Simulation summary

crystal & space group & functional & result \\
\hline
silver bismuth scandium sulfide AgBi2ScS5 & Cmc21 & r2SCAN+SOC & valence spin splitting 0.00 meV; conduction spin splitting 72 meV; conduction spin splitting coefficient α 0.78 eV Å \\
Ba3GeP4 & Pnma & r2SCAN+SOC & valence spin splitting 0.00 meV; valence spin splitting coefficient α 0.00 eV Å; conduction spin splitting 0.00 meV; conduction spin splitting coefficient α 0.00 eV Å \\